{"formula": "Ru(CH3C(CH)C(CH2)CH3)(CO)3 adsorbed on Ru(10-11)", "xc": "optB88-vdW//rev-vdW-DF2", "remark": "the same calculation in rev-vdW-DF2 missed its lab check; some starts fell apart, so it may be short-lived", "E_f (vs. Ru(s), CH4(g), H2O(g), H2(g)) [eV]": 6.83}